Relaxed structures from a DFT study of Si on C's site next to interstitial N in SiC (P63mc)

They can include metastable forms and reference structures, such as a clean host or a free molecule. Learned potentials proposed many of the starting structures, and made any amorphous part.

A periodic cell (C79NSi81, charge +1), relaxed in HSE06:
161
Lattice="-6.1457 10.6446 0 7.6821 -2.6612 -10.0564 -12.2914 -5.3223 0" pbc="T T T"
Si 0 -5.323 -10.055
Si 0.002 0.005 -10.055
Si -3.068 -5.336 -10.027
Si -7.682 -2.662 -10.049
Si -4.608 -2.667 -10.036
Si -1.538 -2.664 -10.042
Si -6.146 0.001 -10.046
Si -3.068 0.008 -10.039
Si 6.138 -0.01 -10.039
Si -7.682 2.664 -10.034
Si 3.063 5.322 -10.038
C 4.51 -2.593 -8.333
C 0.031 5.261 -8.291
C -6.155 -5.336 -8.154
C -7.681 -2.669 -8.167
C -4.615 -2.663 -8.158
C -1.555 -2.661 -8.164
C 1.494 -2.642 -8.199
C -9.215 -0.007 -8.152
C -6.14 0.002 -8.165
C -3.073 0.015 -8.158
C -0.011 0.009 -8.172
C 3.056 0.002 -8.186
C -10.776 2.64 -8.177
C -7.684 2.662 -8.159
C -4.604 2.673 -8.172
C -1.531 2.681 -8.167
C 1.539 2.653 -8.184
C -6.146 5.326 -8.169
C -3.068 5.341 -8.184
C -3.081 -5.342 -8.146
Si -0.108 7.077 -7.912
Si 1.518 -0.876 -7.553
Si 4.582 -0.887 -7.568
Si 0.003 1.782 -7.552
Si -4.605 4.447 -7.552
Si -1.509 4.467 -7.603
Si -3.125 7.132 -7.601
Si -4.626 -6.241 -7.528
Si -6.147 -3.558 -7.534
Si -3.086 -3.559 -7.535
Si -0.025 -3.542 -7.547
Si -7.669 -0.896 -7.538
Si -4.605 -0.884 -7.538
Si -1.544 -0.883 -7.543
Si -9.215 1.762 -7.519
Si -6.136 1.778 -7.539
Si -3.065 1.794 -7.546
Si 3.073 1.765 -7.549
Si -7.678 4.43 -7.53
Si 1.554 4.414 -7.55
Si -0.858 6.666 -5.909
C -7.712 -6.183 -5.662
C -9.182 -3.593 -5.657
C -10.596 -1.059 -5.658
C -7.625 -0.917 -5.652
C -4.583 -0.881 -5.652
C -1.545 -0.882 -5.654
C 1.509 -0.865 -5.658
C -6.079 1.774 -5.651
C -3.021 1.839 -5.653
C 0.01 1.799 -5.655
C -4.595 4.449 -5.661
C -1.409 4.69 -5.667
C -6.211 7.105 -5.658
C -3.252 7.13 -5.679
C -6.133 -3.58 -5.647
C -3.099 -3.573 -5.649
C -9.066 1.758 -5.636
C -10.768 4.344 -5.635
C -7.666 4.432 -5.644
N -11.572 1.312 -5.34
Si -6.142 -5.36 -5.022
Si -10.688 -2.759 -5.016
Si -7.659 -2.688 -5.027
Si -4.612 -2.667 -5.033
Si -1.579 -2.663 -5.035
Si -9.133 -0.028 -5.03
Si -6.114 -0.004 -5.036
Si -3.056 0.026 -5.037
Si -0.021 0.012 -5.033
Si 3.056 0.003 -5.026
Si -7.593 2.663 -5.02
Si -4.577 2.682 -5.033
Si -1.486 2.706 -5.014
Si -9.223 5.293 -5.029
Si -6.147 5.338 -5.034
Si -3.122 5.377 -5.006
Si -4.721 8.015 -5.032
Si -10.562 2.6 -4.931
Si -11.935 -0.241 -4.786
Si -1.885 8.165 -4.841
C -4.616 -2.663 -3.153
C -6.147 -0.001 -3.159
C -3.076 0.015 -3.158
C -0.005 0.008 -3.15
C -4.596 2.681 -3.157
C -6.137 5.328 -3.154
C -7.694 7.986 -3.155
C -9.222 -5.332 -3.134
C -10.745 -2.683 -3.126
C -7.68 -2.672 -3.142
C -9.209 -0.009 -3.139
C -10.718 2.666 -3.076
C -7.661 2.667 -3.134
C -1.522 2.69 -3.143
C -12.292 5.311 -3.14
C -9.22 5.316 -3.15
C -3.069 5.338 -3.139
C -4.625 7.994 -3.142
C -12.256 -0.056 -3.01
C -13.866 2.684 -3.032
Si -4.625 0.904 -2.551
Si -10.752 -4.447 -2.5
Si -7.681 -4.443 -2.507
Si -9.209 -1.785 -2.501
Si -6.146 -1.774 -2.522
Si -3.084 -1.771 -2.54
Si -13.821 0.88 -2.491
Si -10.717 0.889 -2.454
Si -7.674 0.891 -2.516
Si -1.538 0.895 -2.532
Si -12.278 3.552 -2.492
Si -9.191 3.56 -2.48
Si -6.134 3.557 -2.514
Si -3.07 3.558 -2.509
Si -10.753 6.208 -2.52
Si -7.683 6.202 -2.542
Si -4.617 6.223 -2.507
Si -6.16 8.876 -2.526
Si -12.273 -1.821 -2.432
Si -15.402 3.563 -2.444
C -4.653 0.911 -0.687
C -7.68 6.187 -0.667
C -9.224 8.876 -0.657
C -10.753 -4.441 -0.613
C -12.288 -1.797 -0.569
C -9.223 -1.778 -0.61
C -6.152 -1.769 -0.63
C -13.824 0.882 -0.608
C -10.749 0.889 -0.584
C -7.698 0.894 -0.629
C -1.54 0.893 -0.647
C -12.288 3.549 -0.608
C -3.07 3.549 -0.621
C -15.381 3.553 -0.577
C -9.211 3.558 -0.599
C -6.145 3.554 -0.629
C -13.829 6.206 -0.617
C -10.754 6.213 -0.628
C -4.607 6.214 -0.618
C -6.143 8.871 -0.643
Si -3.125 0.035 -0.109
Si -7.676 7.953 -0.088
Si -6.166 0.012 -0.027
Si 0 -0.002 -0.024
Si -4.619 2.664 -0.016
Si -12.289 5.326 0.001
Si -9.214 5.332 -0.007
Si -6.146 5.32 -0.012
Si -10.757 7.992 -0.024

A periodic cell (C79NSi81, charge -1), relaxed in HSE06:
161
Lattice="-6.1457 10.6446 0 7.6821 -2.6612 -10.0564 -12.2914 -5.3223 0" pbc="T T T"
Si -3.075 -0.012 -10.051
Si -1.558 2.631 -10.05
Si -4.609 2.66 -10.055
Si -6.159 -5.293 -10.025
Si -7.672 -2.678 -10.026
Si -9.203 -0.058 -10.004
Si -6.13 0 -10.024
Si 1.525 2.631 -10.034
Si -7.689 2.681 -10.044
Si -0.059 5.242 -9.948
C -3.076 -5.327 -8.182
C -4.611 -2.66 -8.168
C -1.552 -2.66 -8.191
C 1.533 -2.663 -8.185
C 4.612 -2.658 -8.185
C -3.071 -0.007 -8.163
C -0.012 0.008 -8.19
C 3.089 0.013 -8.2
C -10.759 2.652 -8.24
C -7.685 2.669 -8.165
C -4.612 2.658 -8.168
C -1.554 2.653 -8.168
C 1.533 2.659 -8.162
C -6.152 5.31 -8.192
C -3.082 5.307 -8.184
C -6.142 -5.304 -8.149
C -7.668 -2.66 -8.146
C -9.195 -0.017 -8.131
C -6.133 -0.003 -8.146
C -0.043 5.293 -8.098
Si -4.613 -6.238 -7.573
Si -0.029 -3.564 -7.593
Si 1.546 -0.856 -7.607
Si 4.614 -0.885 -7.553
Si -9.239 1.782 -7.567
Si -3.051 7.083 -7.586
Si 0.012 7.102 -7.562
Si -3.082 -3.557 -7.548
Si -6.139 -3.547 -7.519
Si -7.669 -0.889 -7.513
Si -4.602 -0.893 -7.526
Si -1.534 -0.895 -7.538
Si -6.15 1.776 -7.537
Si -3.078 1.766 -7.531
Si -0.007 1.787 -7.547
Si 3.077 1.779 -7.541
Si -7.691 4.435 -7.545
Si -4.617 4.434 -7.546
Si -1.565 4.418 -7.506
Si 1.534 4.437 -7.528
C 1.553 -0.836 -5.754
C -7.679 -6.204 -5.661
C -3.081 -3.556 -5.656
C -9.213 -3.533 -5.652
C -12.293 1.781 -5.66
C -9.22 1.78 -5.665
C 0.003 1.813 -5.68
C -10.758 4.428 -5.668
C -7.686 4.433 -5.654
C -4.614 4.435 -5.651
C -6.188 7.067 -5.724
C -3.044 7.081 -5.715
C -6.143 -3.543 -5.635
C -10.754 -0.867 -5.649
C -7.672 -0.88 -5.633
C -4.601 -0.889 -5.641
C -1.524 -0.898 -5.637
C -6.144 1.777 -5.647
C -3.071 1.77 -5.643
C -1.555 4.433 -5.631
Si -4.622 7.997 -5.33
Si 0.021 0.038 -5.074
Si -9.206 -5.311 -5.043
Si -6.138 -5.324 -5.035
Si -7.676 -2.65 -5.02
Si -4.608 -2.661 -5.019
Si -1.54 -2.681 -5.023
Si -10.749 -2.633 -5.037
Si -9.215 0.014 -5.032
Si -6.135 0.003 -5.022
Si -3.061 -0.002 -5.013
Si -13.825 2.67 -5.038
Si -10.755 2.659 -5.041
Si -7.687 2.657 -5.036
Si -4.605 2.66 -5.022
Si -1.537 2.663 -5.005
Si -9.228 5.31 -5.038
Si -6.151 5.314 -5.031
Si -3.081 5.326 -5.023
Si -0.01 5.331 -5.031
C 0.092 0.389 -3.291
C -9.135 -5.234 -3.157
C -10.707 -2.551 -3.163
C -10.742 2.647 -3.153
C -9.25 5.267 -3.151
Si -4.617 8.035 -3.184
C -4.629 -2.663 -3.136
C -7.664 -2.621 -3.14
C -12.299 0.014 -3.144
C -9.207 0.032 -3.147
C -6.137 0.011 -3.141
C -3.071 -0.003 -3.145
C -7.689 2.641 -3.149
C -13.766 2.676 -3.141
C -4.605 2.659 -3.137
C -1.563 2.703 -3.135
C -12.272 5.324 -3.147
C -6.186 5.25 -3.138
C -3.053 5.291 -3.139
C -7.82 7.847 -3.142
Si -10.657 -4.3 -2.561
Si -7.631 -4.384 -2.52
Si -12.299 -1.763 -2.519
Si -6.14 -1.758 -2.516
Si -3.102 -1.783 -2.503
Si -9.195 -1.722 -2.52
Si -13.832 0.898 -2.505
Si -10.759 0.886 -2.521
Si -7.678 0.888 -2.518
Si -4.597 0.886 -2.518
Si -1.543 0.925 -2.484
Si -12.248 3.547 -2.516
Si -9.226 3.515 -2.519
Si -6.162 3.502 -2.516
Si -3.058 3.549 -2.51
Si -7.736 6.114 -2.502
Si -10.751 6.202 -2.517
Si -15.161 3.697 -2.412
Si -4.614 6.003 -2.432
N -0.418 -0.43 -2.219
Si -6.434 8.581 -2.211
C -10.743 -4.432 -0.672
C -12.295 -1.768 -0.621
C -9.219 -1.771 -0.63
C -6.145 -1.775 -0.627
C -13.833 0.893 -0.61
C -10.763 0.885 -0.629
C -7.689 0.88 -0.628
C -4.62 0.884 -0.63
C -1.604 0.979 -0.577
C -12.283 3.546 -0.618
C -9.231 3.527 -0.628
C -6.154 3.528 -0.625
C -3.074 3.563 -0.621
C -4.604 6.145 -0.56
C -13.819 6.211 -0.629
C -10.755 6.202 -0.627
C -7.708 6.156 -0.605
C -9.211 8.864 -0.606
C -15.338 3.562 -0.548
C -6.194 8.677 -0.386
Si -0.053 -0.055 -0.229
Si -10.764 -2.672 -0.015
Si -7.684 -2.663 -0.014
Si -12.294 -0.002 0
Si -9.23 -0.001 -0.013
Si -6.149 -0.001 -0.014
Si -3.071 0.02 -0.006
Si -7.694 2.652 -0.009
Si -4.6 2.662 -0.018
Si -10.757 7.977 -0.008

A periodic cell (C79NSi81, charge +1), relaxed in DD-r2SCAN (15.1% exact exchange):
161
Lattice="-6.1389 10.6329 0 7.6736 -2.6582 -10.0476 -12.2778 -5.3164 0" pbc="T T T"
Si -3.064 -5.332 -10.017
Si 0 -5.318 -10.045
Si -7.673 -2.661 -10.039
Si -4.602 -2.665 -10.025
Si -1.535 -2.662 -10.032
Si -9.217 -0.001 -10.029
Si -6.138 0 -10.035
Si -3.064 0.007 -10.029
Si 0.002 0.004 -10.045
Si 6.132 -0.011 -10.029
Si -7.673 2.659 -10.025
Si -4.601 2.66 -10.046
C 4.505 -2.592 -8.324
C 0.031 5.254 -8.284
C -7.672 -2.667 -8.158
C -1.552 -2.66 -8.156
C 1.492 -2.64 -8.191
C -6.133 0 -8.156
C -0.011 0.008 -8.164
C 3.052 0.002 -8.178
C -10.763 2.636 -8.169
C 1.538 2.649 -8.175
C -7.674 2.658 -8.151
C -4.597 2.669 -8.164
C -1.529 2.677 -8.158
C -6.139 5.319 -8.161
C -3.064 5.335 -8.176
C -6.148 -5.332 -8.146
C -3.077 -5.338 -8.138
C -4.609 -2.662 -8.15
C -9.204 -0.008 -8.145
C -3.069 0.014 -8.15
Si -0.108 7.068 -7.902
Si 4.577 -0.887 -7.561
Si -1.506 4.462 -7.596
Si -3.124 7.123 -7.595
Si -4.621 -6.236 -7.52
Si -6.14 -3.556 -7.526
Si -3.082 -3.557 -7.527
Si -0.025 -3.54 -7.539
Si -7.659 -0.896 -7.53
Si -4.599 -0.885 -7.53
Si -1.542 -0.884 -7.535
Si 1.516 -0.876 -7.545
Si -9.203 1.759 -7.511
Si -6.128 1.774 -7.531
Si -3.061 1.791 -7.538
Si 0.004 1.779 -7.544
Si 3.07 1.762 -7.541
Si -7.669 4.424 -7.523
Si -4.599 4.44 -7.544
Si 1.553 4.407 -7.543
Si -0.843 6.666 -5.901
C -7.705 -6.175 -5.656
C -9.173 -3.588 -5.65
C -10.587 -1.055 -5.65
C 1.507 -0.865 -5.652
C -4.588 4.443 -5.655
C -1.407 4.687 -5.662
C -6.202 7.096 -5.651
C -3.248 7.121 -5.673
C -6.126 -3.577 -5.641
C -3.094 -3.57 -5.643
C -7.616 -0.917 -5.646
C -4.578 -0.882 -5.645
C -1.543 -0.882 -5.648
C -9.056 1.755 -5.63
C -6.072 1.771 -5.645
C -3.018 1.835 -5.647
C 0.011 1.795 -5.648
C -10.756 4.338 -5.628
C -7.656 4.425 -5.638
N -11.559 1.313 -5.313
Si -6.135 -5.355 -5.016
Si -10.676 -2.754 -5.01
Si -7.65 -2.686 -5.021
Si -4.606 -2.666 -5.027
Si -1.575 -2.661 -5.029
Si -9.121 -0.029 -5.024
Si -6.107 -0.005 -5.03
Si -3.053 0.023 -5.03
Si -0.02 0.01 -5.026
Si 3.052 0.004 -5.02
Si -7.585 2.659 -5.015
Si -4.571 2.678 -5.027
Si -1.485 2.696 -5.007
Si -9.211 5.287 -5.023
Si -6.14 5.331 -5.028
Si -3.117 5.371 -5.001
Si -4.714 8.004 -5.027
Si -10.548 2.596 -4.922
Si -11.924 -0.239 -4.779
Si -1.879 8.155 -4.84
C -6.139 -0.002 -3.155
C -3.072 0.013 -3.154
C -4.59 2.677 -3.153
C -7.685 7.976 -3.151
C -9.212 -5.327 -3.13
C -10.732 -2.681 -3.122
C -7.67 -2.67 -3.138
C -4.61 -2.662 -3.149
C -9.197 -0.01 -3.135
C -0.004 0.007 -3.146
C -10.703 2.663 -3.069
C -7.651 2.663 -3.13
C -1.52 2.685 -3.139
C -12.278 5.304 -3.137
C -9.209 5.309 -3.145
C -6.129 5.321 -3.15
C -3.064 5.331 -3.135
C -4.62 7.984 -3.139
C -12.24 -0.059 -3.005
C -13.849 2.679 -3.033
Si -10.74 -4.443 -2.496
Si -7.672 -4.439 -2.504
Si -9.197 -1.785 -2.498
Si -6.139 -1.774 -2.518
Si -3.08 -1.771 -2.536
Si -13.805 0.877 -2.486
Si -7.664 0.889 -2.512
Si -4.618 0.901 -2.546
Si -1.536 0.891 -2.528
Si -12.263 3.546 -2.489
Si -9.179 3.555 -2.475
Si -6.126 3.552 -2.511
Si -3.066 3.553 -2.506
Si -10.741 6.199 -2.517
Si -7.674 6.195 -2.538
Si -4.611 6.215 -2.504
Si -6.152 8.865 -2.522
Si -12.258 -1.82 -2.428
Si -10.704 0.887 -2.449
Si -15.383 3.557 -2.442
C -4.646 0.909 -0.684
C -7.671 6.18 -0.665
C -9.213 8.864 -0.656
C -10.74 -4.437 -0.611
C -12.274 -1.797 -0.567
C -9.212 -1.777 -0.608
C -6.144 -1.768 -0.629
C -13.808 0.88 -0.605
C -10.736 0.886 -0.581
C -7.689 0.892 -0.627
C -1.538 0.891 -0.645
C -15.363 3.548 -0.577
C -12.274 3.543 -0.606
C -6.137 3.549 -0.627
C -3.066 3.544 -0.619
C -9.2 3.553 -0.596
C -13.813 6.198 -0.616
C -10.741 6.205 -0.626
C -4.601 6.205 -0.617
C -6.135 8.859 -0.642
Si -3.121 0.033 -0.106
Si -7.666 7.943 -0.086
Si -6.159 0.011 -0.026
Si 0.001 -0.004 -0.023
Si -4.613 2.661 -0.015
Si -9.203 5.325 -0.006
Si -6.138 5.313 -0.011
Si -10.744 7.982 -0.023

A periodic cell (C79NSi81, charge -1), relaxed in DD-r2SCAN (15.1% exact exchange):
161
Lattice="-6.1389 10.6329 0 7.6736 -2.6582 -10.0476 -12.2778 -5.3164 0" pbc="T T T"
Si -6.152 -5.287 -10.016
Si -7.663 -2.674 -10.016
Si -4.607 -2.659 -10.046
Si -9.194 -0.057 -9.993
Si -6.124 0.002 -10.014
Si -3.072 -0.011 -10.041
Si -1.556 2.629 -10.04
Si 1.524 2.629 -10.024
Si -7.68 2.679 -10.035
Si -4.604 2.659 -10.045
Si -0.057 5.238 -9.939
C -3.072 -5.32 -8.174
C -4.605 -2.656 -8.16
C -1.55 -2.656 -8.182
C 1.531 -2.659 -8.178
C 4.607 -2.654 -8.177
C -3.068 -0.006 -8.155
C -0.012 0.009 -8.181
C 3.086 0.014 -8.192
C -10.746 2.65 -8.229
C -7.676 2.667 -8.157
C -4.606 2.656 -8.16
C -1.552 2.652 -8.16
C 1.532 2.657 -8.154
C -6.144 5.306 -8.184
C -3.078 5.303 -8.175
C -6.135 -5.297 -8.141
C -7.659 -2.656 -8.138
C -9.185 -0.016 -8.123
C -6.126 -0.002 -8.138
C -0.042 5.288 -8.092
Si -4.608 -6.23 -7.565
Si -0.028 -3.559 -7.584
Si 1.544 -0.855 -7.598
Si -9.229 1.781 -7.559
Si -3.048 7.076 -7.577
Si 0.011 7.096 -7.554
Si -3.078 -3.551 -7.54
Si -6.132 -3.542 -7.512
Si -7.661 -0.887 -7.506
Si -4.597 -0.89 -7.519
Si -1.532 -0.892 -7.53
Si 4.61 -0.883 -7.545
Si -6.143 1.775 -7.529
Si -3.074 1.765 -7.524
Si -0.007 1.786 -7.54
Si 3.074 1.778 -7.533
Si -7.682 4.431 -7.538
Si -4.612 4.43 -7.538
Si -1.562 4.415 -7.5
Si 1.532 4.433 -7.52
C -7.67 -6.196 -5.655
C 1.552 -0.834 -5.748
C -12.279 1.781 -5.653
C -9.21 1.779 -5.658
C 0.004 1.813 -5.676
C -10.745 4.425 -5.661
C -6.18 7.061 -5.717
C -3.041 7.075 -5.709
C -3.078 -3.55 -5.649
C -9.202 -3.528 -5.646
C -6.136 -3.538 -5.63
C -10.741 -0.864 -5.643
C -7.664 -0.878 -5.627
C -4.596 -0.887 -5.636
C -1.522 -0.895 -5.631
C -6.137 1.776 -5.641
C -3.067 1.769 -5.638
C -7.678 4.429 -5.648
C -4.608 4.431 -5.645
C -1.552 4.43 -5.626
Si -4.617 7.99 -5.32
Si 0.021 0.04 -5.07
Si -9.195 -5.303 -5.038
Si -6.131 -5.317 -5.029
Si -4.603 -2.657 -5.014
Si -1.538 -2.676 -5.017
Si -10.737 -2.628 -5.032
Si -7.667 -2.646 -5.015
Si -9.205 0.016 -5.026
Si -6.129 0.005 -5.016
Si -3.058 -0.001 -5.008
Si -13.809 2.668 -5.032
Si -10.743 2.658 -5.035
Si -7.678 2.656 -5.03
Si -4.599 2.658 -5.016
Si -1.535 2.662 -5
Si -9.218 5.305 -5.032
Si -6.144 5.309 -5.025
Si -3.077 5.321 -5.018
Si -0.009 5.327 -5.025
C 0.094 0.394 -3.292
C -9.125 -5.227 -3.153
C -10.694 -2.547 -3.159
Si -4.613 8.026 -3.178
C -4.624 -2.659 -3.133
C -7.655 -2.617 -3.137
C -12.284 0.016 -3.14
C -9.196 0.032 -3.143
C -6.13 0.012 -3.137
C -3.069 -0.002 -3.142
C -10.73 2.646 -3.149
C -7.68 2.639 -3.145
C -13.751 2.674 -3.137
C -4.599 2.657 -3.134
C -1.56 2.701 -3.131
C -6.179 5.245 -3.134
C -12.259 5.32 -3.143
C -9.239 5.264 -3.147
C -3.049 5.286 -3.135
C -7.809 7.841 -3.136
Si -10.645 -4.295 -2.559
Si -7.623 -4.378 -2.517
Si -12.285 -1.759 -2.515
Si -6.133 -1.755 -2.513
Si -3.099 -1.781 -2.5
Si -9.184 -1.72 -2.517
Si -13.815 0.898 -2.501
Si -10.747 0.887 -2.517
Si -7.669 0.888 -2.515
Si -4.592 0.886 -2.515
Si -1.539 0.922 -2.481
Si -12.235 3.544 -2.513
Si -9.215 3.513 -2.516
Si -6.154 3.5 -2.513
Si -3.053 3.545 -2.507
Si -7.727 6.11 -2.499
Si -10.739 6.196 -2.514
Si -15.147 3.693 -2.41
Si -4.609 5.998 -2.429
N -0.422 -0.427 -2.218
Si -6.425 8.578 -2.211
C -10.731 -4.426 -0.671
C -12.281 -1.765 -0.619
C -9.208 -1.768 -0.628
C -6.138 -1.771 -0.626
C -13.817 0.893 -0.608
C -10.751 0.885 -0.627
C -7.681 0.881 -0.627
C -4.615 0.885 -0.628
C -1.603 0.979 -0.574
C -12.269 3.544 -0.616
C -9.221 3.524 -0.626
C -6.147 3.525 -0.623
C -3.07 3.56 -0.619
C -7.699 6.15 -0.603
C -4.598 6.139 -0.559
C -13.803 6.206 -0.627
C -10.743 6.196 -0.625
C -9.201 8.855 -0.605
C -15.32 3.559 -0.547
C -6.187 8.669 -0.388
Si -0.053 -0.054 -0.229
Si -10.752 -2.668 -0.014
Si -7.675 -2.658 -0.013
Si -9.219 0 -0.011
Si -6.142 0 -0.013
Si -3.068 0.022 -0.004
Si -7.685 2.65 -0.008
Si -4.595 2.66 -0.017
Si -10.745 7.97 -0.006

A periodic cell (C79NSi81, charge -1), relaxed in r2SCAN:
161
Lattice="-6.1558 10.6621 0 7.6947 -2.6655 -10.0771 -12.3115 -5.3311 0" pbc="T T T"
Si -4.62 -2.666 -10.076
Si -3.08 -0.011 -10.07
Si -1.56 2.637 -10.07
Si 1.528 2.636 -10.053
Si -7.701 2.686 -10.064
Si -4.617 2.666 -10.075
Si -6.169 -5.302 -10.045
Si -7.684 -2.682 -10.046
Si -9.22 -0.057 -10.022
Si -6.141 0.002 -10.044
Si -0.057 5.253 -9.969
C -10.776 2.658 -8.252
C -6.152 -5.312 -8.165
C -3.08 -5.334 -8.198
C -7.68 -2.664 -8.163
C -4.618 -2.663 -8.184
C -1.554 -2.663 -8.207
C 1.535 -2.667 -8.203
C 4.62 -2.661 -8.201
C -6.143 -0.002 -8.163
C -3.076 -0.006 -8.179
C -0.012 0.009 -8.205
C 3.094 0.014 -8.216
C -7.698 2.675 -8.181
C -4.619 2.663 -8.184
C -1.556 2.659 -8.185
C 1.536 2.665 -8.179
C -6.161 5.32 -8.208
C -3.087 5.318 -8.2
C -9.211 -0.016 -8.148
C -0.042 5.303 -8.116
Si -4.62 -6.247 -7.586
Si -3.086 -3.561 -7.562
Si -0.028 -3.569 -7.606
Si -1.536 -0.895 -7.552
Si 1.549 -0.858 -7.62
Si 4.622 -0.885 -7.567
Si -9.254 1.785 -7.581
Si -6.16 1.78 -7.552
Si -0.007 1.791 -7.562
Si 3.083 1.783 -7.556
Si -7.703 4.443 -7.56
Si -4.625 4.443 -7.56
Si -3.056 7.096 -7.599
Si 0.011 7.115 -7.576
Si -6.149 -3.552 -7.535
Si -7.682 -0.889 -7.528
Si -4.61 -0.893 -7.541
Si -3.083 1.77 -7.546
Si -1.566 4.428 -7.522
Si 1.537 4.445 -7.542
C 1.556 -0.837 -5.764
C -7.691 -6.213 -5.671
C -3.086 -3.56 -5.666
C -9.228 -3.537 -5.663
C -10.771 -0.867 -5.66
C -4.608 -0.89 -5.653
C -12.313 1.786 -5.67
C -9.235 1.784 -5.675
C -6.154 1.781 -5.658
C -3.076 1.774 -5.654
C 0.004 1.819 -5.693
C -10.775 4.437 -5.678
C -7.699 4.441 -5.665
C -4.621 4.443 -5.662
C -6.197 7.081 -5.734
C -3.049 7.094 -5.726
C -6.153 -3.548 -5.647
C -7.685 -0.881 -5.644
C -1.527 -0.898 -5.647
C -1.556 4.442 -5.643
Si -4.63 8.012 -5.333
Si -9.221 -5.318 -5.052
Si 0.021 0.041 -5.085
Si -6.148 -5.331 -5.044
Si -7.688 -2.653 -5.029
Si -4.616 -2.665 -5.028
Si -1.542 -2.683 -5.032
Si -10.766 -2.635 -5.046
Si -9.23 0.016 -5.04
Si -6.146 0.004 -5.031
Si -3.066 -0.001 -5.022
Si -13.847 2.676 -5.047
Si -10.772 2.665 -5.049
Si -7.699 2.663 -5.044
Si -4.612 2.665 -5.031
Si -1.54 2.67 -5.015
Si -9.243 5.32 -5.047
Si -6.161 5.323 -5.04
Si -3.085 5.336 -5.032
Si -0.009 5.341 -5.04
C 0.094 0.397 -3.302
C -9.151 -5.242 -3.163
C -10.724 -2.554 -3.169
C -9.222 0.032 -3.152
C -3.077 -0.002 -3.151
C -7.701 2.646 -3.155
C -10.76 2.654 -3.158
C -12.292 5.334 -3.152
C -9.264 5.278 -3.156
Si -4.624 8.048 -3.187
C -4.636 -2.667 -3.143
C -7.677 -2.625 -3.146
C -12.318 0.016 -3.149
C -6.147 0.011 -3.147
C -13.789 2.681 -3.147
C -4.612 2.664 -3.143
C -1.565 2.709 -3.141
C -6.196 5.26 -3.144
C -3.058 5.3 -3.145
C -7.831 7.863 -3.146
Si -10.675 -4.306 -2.567
Si -7.645 -4.391 -2.524
Si -12.319 -1.763 -2.523
Si -6.15 -1.76 -2.52
Si -3.107 -1.786 -2.507
Si -9.21 -1.724 -2.525
Si -13.854 0.901 -2.509
Si -10.776 0.89 -2.524
Si -7.69 0.891 -2.522
Si -4.605 0.888 -2.523
Si -1.545 0.925 -2.489
Si -9.24 3.522 -2.523
Si -6.171 3.51 -2.52
Si -12.269 3.554 -2.52
Si -3.062 3.556 -2.515
Si -7.748 6.126 -2.506
Si -10.769 6.213 -2.521
Si -15.189 3.703 -2.417
Si -4.622 6.015 -2.437
N -0.422 -0.43 -2.226
Si -6.442 8.598 -2.218
C -10.76 -4.438 -0.673
C -12.315 -1.77 -0.621
C -9.233 -1.772 -0.63
C -6.154 -1.776 -0.628
C -13.855 0.896 -0.61
C -10.78 0.887 -0.629
C -7.702 0.883 -0.629
C -4.627 0.887 -0.63
C -1.607 0.981 -0.577
C -9.246 3.534 -0.628
C -6.163 3.535 -0.625
C -12.303 3.553 -0.618
C -3.079 3.569 -0.621
C -13.841 6.224 -0.629
C -10.773 6.213 -0.628
C -7.72 6.167 -0.605
C -4.611 6.155 -0.561
C -9.227 8.88 -0.606
C -15.362 3.569 -0.548
C -6.203 8.693 -0.39
Si -0.052 -0.053 -0.227
Si -10.781 -2.675 -0.013
Si -7.696 -2.666 -0.013
Si -9.244 0 -0.011
Si -6.159 0 -0.013
Si -3.076 0.022 -0.003
Si -7.706 2.657 -0.007
Si -4.607 2.667 -0.016
Si -10.775 7.992 -0.006
